First-principles data

## Hf2ZrNbN (P4/mmm)
r2SCAN results
ε″ (interband, 0.5 eV): 22
ε″ (interband, 0.75 eV): 31
ε″ (interband, 1 eV): 36
ε″ (interband, 1.25 eV): 35
ε″ (interband, 1.5 eV): 33
ε″ (interband, 2 eV): 20

## rhombohedral Ca₂Ag₁₅In₂ (R3̄m, No. 166)
r2SCAN results
ε″ (interband, 3 eV): 2.9
ε″ (interband, 5 eV): 3.7

## orthorhombic LiCu₂O₃ (Pmmn, No. 59)
r2SCAN results
ε″ (interband, 0.5 eV): 6.7
ε″ (interband, 0.75 eV): 8.6
ε″ (interband, 1 eV): 1.0
ε″ (interband, 1.25 eV): 1.7
ε″ (interband, 1.5 eV): 5.0
ε″ (interband, 2 eV): 8.7

## tetragonal TiNi₆Pd (P4/mmm, No. 123)
r2SCAN results
ε″ (interband, 3 eV): 16
ε″ (interband, 5 eV): 7.3

## tetragonal Ni₂CoSb (P4/mmm, No. 123)
r2SCAN results
ε″ (interband, 0.5 eV): 20
ε″ (interband, 0.75 eV): 32
ε″ (interband, 1 eV): 37
ε″ (interband, 1.25 eV): 29
ε″ (interband, 1.5 eV): 26
ε″ (interband, 2 eV): 21

## tetragonal Mo₂Si (I4/mcm, No. 140)
r2SCAN results
ε″ (interband, 0.5 eV): 75
ε″ (interband, 0.75 eV): 43
ε″ (interband, 1 eV): 32
ε″ (interband, 1.25 eV): 32
ε″ (interband, 1.5 eV): 28
ε″ (interband, 2 eV): 29

## trigonal AgNi₂S₃ (P3̄m1, No. 164)
r2SCAN results
ε″ (interband, 3 eV): 9.9
ε″ (interband, 5 eV): 4.4

## tetragonal La₃PdZn₂ (P4/mmm, No. 123)
r2SCAN results
ε″ (interband, 3 eV): 8.7
ε″ (interband, 5 eV): 9.0

## LaIrIn2Te (P4/mmm)
r2SCAN+rVV10 results
ε″ (interband, 3 eV): 16
ε″ (interband, 5 eV): 9.1

## tetragonal Ba₂Pd₃Ga₄Ge (P4̄m2, No. 115)
r2SCAN results
ε″ (interband, 3 eV): 7.8
ε″ (interband, 5 eV): 4.9

## tetragonal LaZrPt (P4/nmm, No. 129)
r2SCAN results
ε″ (interband, 3 eV): 9.2
ε″ (interband, 5 eV): 9.7

## TaCoAu (I4mm)
r2SCAN results
ε″ (interband, 0.5 eV): 23
ε″ (interband, 0.75 eV): 20
ε″ (interband, 1 eV): 21
ε″ (interband, 1.25 eV): 22
ε″ (interband, 1.5 eV): 24
ε″ (interband, 2 eV): 29

## orthorhombic BaAgIn₃ (Cmcm, No. 63)
r2SCAN results
ε″ (interband, 3 eV): 12
ε″ (interband, 5 eV): 3.8

## tetragonal MgZrIr₄Zn₂ (P4/mmm, No. 123)
r2SCAN results
ε″ (interband, 0.5 eV): 31
ε″ (interband, 0.75 eV): 26
ε″ (interband, 1 eV): 18
ε″ (interband, 1.25 eV): 16
ε″ (interband, 1.5 eV): 16
ε″ (interband, 2 eV): 19

## GdSn3 (Pm-3m)
r2SCAN results
ε″ (interband, 0.5 eV): 106
ε″ (interband, 0.75 eV): 45
ε″ (interband, 1 eV): 44
ε″ (interband, 1.25 eV): 42
ε″ (interband, 1.5 eV): 34
ε″ (interband, 2 eV): 23

## cubic Ti₄Zn₂O (Fd3̄m, No. 227)
r2SCAN results
ε″ (interband, 0.5 eV): 50
ε″ (interband, 0.75 eV): 37
ε″ (interband, 1 eV): 35
ε″ (interband, 1.25 eV): 33
ε″ (interband, 1.5 eV): 28
ε″ (interband, 2 eV): 21